Calculated properties

layered hexagonal (held flat) Al0.67Sc0.33N with Lu on 8.33% of the cation sites (stress-free, one quasi-random Al28Sc16Lu4N48 cell) was studied in LDA (remark: not checked against measurements), where its relative energy with respect to the wurtzite phase equals 32.8 meV per formula unit.
HfRhSn in P6̄2c, No. 190 (r2SCAN-relaxed structure) was studied in PBEsol + Boltzmann transport with a constant mean free path (remark: the same calculation in r2SCAN missed its lab check; so anisotropic that a polycrystal's value can lie far from the mean), where its weak-field ordinary Hall coefficient at 295 K with the magnetic field along the a axis equals -5.16 ×10⁻¹⁰ m³/C, its ordinary Hall coefficient R0 in the low-field limit (T = 295 K, H ∥ c, negative for electrons) equals -28.1 ×10⁻¹⁰ m³/C and its ordinary RH at 295 K (low-field limit, directional average, negative if electron-like) equals -12.8 ×10⁻¹⁰ m³/C.